[r²SCAN on r²SCAN+rVV10 geometries] bare Ru(0001), reacted GaMe3 (split into CH3Ga (on Ru) and 2 × CH3 (on Ru)), coverage 0.99 per nm² (remark: other products may be lower): work function (WF) of the surface with the adsorbed species = 4.18 eV
[r²SCAN+rVV10 on rev-vdW-DF2 geometries] OH-terminated α-quartz SiO2(0001) with 9.7 geminal OH groups per nm², ordered monolayer of the aminosilane C16H21NSi (O-H* + R-SiMe2(NMe2) → O-SiMe2R* + HNMe2, R = biphenyl-4-yl), 3.25 × 10¹⁴ molecules/cm², 2 per cell (remark: not checked against measurements): ΔE_rxn per molecule (vs uncoated surface + gas, negative if favourable) = -0.56 eV
[optB88-vdW//r²SCAN+rVV10] NH2/NH-terminated amorphous Si3N4 (4.3 NH2/nm², 4.3 NH/nm²), reaction N-[C3H7Cl2Si]* + MoO2Cl2 → N-MoOCl2(O[C3H7Cl2Si])* at a full inhibitor layer of trichloro(propyl)silane (bound by Si(nPr)Cl3 + H* → SiC3H7Cl2* + HCl; 2.6 per nm²), simulation cell cross-section 1.16 nm² (remark: not checked against measurements; its edge-sharing tetrahedra may be unusually reactive; one patch of a glass that a learned potential made; the slab has a lower form): energy change of reaction from isolated reactants to adsorbed products = -0.29 eV
[r²SCAN+rVV10] a free-standing (100) film of 2 cation layers cut from polar orthorhombic (Pca21) Hf0.5Zr0.5O2, polar axis c, Hf and Zr in alternate planes, bare, faces named by its polarization as cut (remark: not checked against measurements; the film left that phase as it relaxed, and what it became depends on the search): mean cation–O bond length for 2-coordinate O on the positively polarized surface = 2.01 Å, average q_Bader of O bound to 2 cations (P+ face) = -1.27 e, mean cation–O bond length for 3-coordinate O on the positively polarized surface = 2.12 Å, average q_Bader of O bound to 3 cations (P+ face) = -1.32 e
[CCSD(T)//ωB97X-D3(BJ)] gas-phase dissociative electron attachment e⁻ + InMe(OH)2 → In(OH)2 + CH3⁻ (remark: not checked against measurements): thermodynamic threshold energy at 0 K = 2.64 eV
[HSE06] V_O with 2 N substituting for 2 adjacent O, near the amorphous SiO2/amorphous InGaZnO4 interface, within non-crystalline InGaZnO4, 1.3 Å from interface no. 1 (remark: one site in one model; shallow levels aren't counted; the defect moves or rebonds away from this site; a nearby site is lower; a lower state of another sort isn't counted; includes a wider rearrangement of the stack): lowest-formation-energy charge state with the Fermi level at the valence band edge of amorphous InGaZnO4 = 4 e, q at E_F = E_CBM of amorphous InGaZnO4 = 0.00 e
[r2SCAN] amorphous In-Ga oxide (In:Ga = 1:1), In atom (bonded to 5 O; 2.80 Å from the defect) at interstitial H (charge -1; as H on metal; nearest metals In at 1.8 Å, Ga at 2.7 Å, In at 2.8 Å, Ga at 2.9 Å and Ga at 3.1 Å) (remark: not checked against measurements; a learned potential made the glass; usually not the lowest form at this charge; without the cell's charged background, about 0.2 eV higher per unit of positive charge; with the core hole its sign may differ): In 1s XPS binding energy shift (initial-state approximation) referenced to the mean of all In sites in the defect-free film = 0.10 eV, initial-state indium 1s core-electron binding energy minus that of the same atom without the defect = -0.05 eV
[r²SCAN+rVV10] 3-atom Al cluster on TiN(111) terminated by a complete O layer at the positions of the next N layer, not reacted with the substrate (remark: this method missed its lab check; an idealized termination): energy of the heaped or upright form less the flat-lying form = 0.37 eV
[HSE06] Mn on Hf's site in free-standing monolayer 1T-HfS2: upper end of the range of stable charges = 0.00 e, lowest thermodynamically stable charge state = -2 e
[r2SCAN] MoP in P-6m2, free-standing 1.68 nm thick (10-10) film, 12 atomic layers, unlike faces with the top one P-terminated, 300 K, current along [0001] (remark: not checked against measurements): ballistic Landauer conductance per unit width at μ − E_F = -0.2 eV = 12.6 G₀/nm, ballistic Landauer conductance per unit width at μ − E_F = -0.1 eV = 12.4 G₀/nm, ballistic Landauer conductance per unit width at μ − E_F = +0.1 eV = 11.1 G₀/nm, ballistic Landauer conductance per unit width at μ − E_F = +0.2 eV = 11.1 G₀/nm
[ωB97M-V/SMD//B3LYP-D4] 3rd TS of Ti-O scission in TiO2 wet etching (etchant NH3, water solvent, cluster model Ti(OH)3-OTi(OH)3), 3 further explicit waters, etchant at 1 mol/L, a path on which the metal first binds the new group; at this point: Ti-O breaks: Wiberg bond order between the central Ti and the leaving O = 0.06, intrinsic atomic orbital (IAO) charge on the Ti center = 1.48 e, IAO charge on the leaving O = -0.79 e
[ωB97M-V/SMD//B3LYP-D4 with no outer waters] [MoO2(PO4)(OH)(H2O)]2- (solvent: water), distorted octahedral, singlet, ligand bound by 2 phosphoryl O; ligand, in any protonation state: phosphate: IAO partial charge of Mo = 1.86 e, Σq_IAO over the PO4 ligand = -2.14 e, hydroxide ligand IAO charge = -0.42 e, average net charge per oxo ligand from IAO population analysis = -0.66 e, IAO charge on the water ligand = 0.02 e, intrinsic atomic orbital (IAO) charge of the most positive hydrogen = 0.414 e
[r2SCAN] Ti2AlN in P63/mmc, Mo migration by the interstitial mechanism (remark: not checked against measurements): in-plane migration barrier, (001) plane = 0.39 eV, highest saddle-point energy along the Mo diffusion path relative to bulk Mo = 3.57 eV
[r2SCAN] amorphous InGaZnO4 of low density (5.24 g/cm³), In atom (with a share of the trapped electrons; neighbours O at 2.08, 2.16 and 2.22 Å; nearest metal In at 2.86 Å; 2.65 Å from the defect) at interstitial H (charge -1; as a hydroxyl; nearest metals Zn at 2.4 Å, In at 2.6 Å, In at 3.0 Å, Ga at 3.2 Å and Ga at 3.2 Å) (remark: such values missed their lab check, which had only other elements; a learned potential made the glass; metals trap two of the electrons, and in HSE06 such forms are almost never as stable as charge +1; includes a lasting rearrangement of the glass): ¹¹⁵In quadrupole coupling C_Q (eQV_zz/h) = -371 MHz, electric-field-gradient (EFG) asymmetry η = 0.56
[r²SCAN+rVV10] Ir(111) with 1.0 F per nm² on its terrace, etch step *IrF + *F → IrF2(g) (the Ir is an adatom, and takes F from the terrace), 1.02 nm² cell (remark: not checked against measurements; the open-shell product is less sure): max_(i<j) (E_j − E_i) along the reaction path, including desorption = 4.32 eV
[LAK on r²SCAN geometries] amorphous indium gallium oxide with an atomic In:Ga ratio of 1:5, O atom (bonded to 1 In and 2 Ga; 3.71 Å from the defect) at an O vacancy (charge 0; the missing O was bonded to 1 In and 3 Ga; nearest metals Ga at 1.3 Å, In at 2.2 Å, Ga at 2.4 Å, Ga at 3.0 Å and In at 3.5 Å) (remark: such values missed their lab check; a learned potential made the glass): ¹⁷O quadrupole coupling C_Q (eQV_zz/h) = 5.68 MHz